First-principles data

| formula | symmetry | system | functional | remark | result | lab value |
|---|---|---|---|---|---|---|
| Au<sub>3</sub>Ag | Pm-3m, cubic | on the lattice of CuAu3 | WC | doubtful | near-Fermi-level density of states (DOS, window half-width ≈ 0.2 eV) 0.243 states/eV per atom | - |
| CuAu-ordered AlGaN<sub>2</sub> | P-4m2, tetragonal | - | PBE | - | formation energy from the elements -0.89 eV atom⁻¹ | - |
| NbTaAg<sub>2</sub>O<sub>6</sub> | P4/m, tetragonal | - | HSE06@PBE | - | calculated band gap 3.30 eV | - |
| 2H-SiC | P6<sub>3</sub>mc, hexagonal | - | WC | - | effective mass of electrons 0.35 m_0 | SiC (α, P63mc): electron mass 0.62 m_e (weighted average over directions) |